DFT results

Formula	Case	Functional	Remark	⁷¹Ga QCC (C_Q) [MHz]	EFG tensor asymmetry
amorphous InGaZnO4 of low density (5.53 g/cm³)	Ga atom (bonded to 4 O at 1.81 to 1.90 Å), defect-free, quenched sample 8	r²SCAN	such values missed their lab check; a learned potential made the glass	18.7	0.47